## Si (silicon), Ru interstitial (Ru_i), charge +1, spin 1/2, about D2d symmetry, nucleus: Si with 4 Si at 2.35 to 2.36 Å, 4.53 Å from the atom with the most spin, mean of 4 alike
r2SCAN on HSE06 geometries results
remark: the isotropic part lacks core polarization
isotropic part of the ²⁹Si hyperfine tensor: -20.2 MHz
axial spin-dipolar term b of the ²⁹Si A-tensor (A∥ = a_iso + 2b): -2.25 MHz